First-principles data

With DFT-HSE06, we obtain for Ba$_{2}$Sr$_{2}$O$_{3}$ (No. 35) a density of 4.089 g/cm³, a mean distance to the nearest neighbour of 2.462 Å, a lattice constant a of 8.232 Å, a lattice constant b of 8.397 Å, a lattice constant c of 5.850 Å and a mean distance from Ba to its 3 nearest neighbours of 2.556 Å.
Calculations on ScBi$_{5}$Ga$_{2}$O$_{2}$ (No. 139) with DFT-r2SCAN yield a density of 8.694 g/cm³, a mean distance to the nearest neighbour of 2.588 Å, a lattice constant a of 6.844 Å, a lattice constant c of 10.29 Å, a mean distance from Sc to its 2 nearest neighbours of 1.954 Å and a mean distance from Bi to its 2 nearest neighbours of 2.636 Å.
With DFT-PBEsol, we obtain for TaAuCo (No. 194) a density of 16.48 g/cm³, a mean distance to the nearest neighbour of 2.569 Å, a lattice constant a of 4.383 Å, a lattice constant c of 5.293 Å and a mean distance from the Au site to its 14 nearest neighbours of 2.826 Å.
With DFT-r2SCAN, we obtain for Zr$_{4}$RhGa (No. 97) a density of 7.471 g/cm³, a mean distance to the nearest neighbour of 2.791 Å, a lattice constant a of 6.683 Å, a lattice constant c of 5.350 Å and a mean distance from the Rh site to its 10 nearest neighbours of 2.814 Å.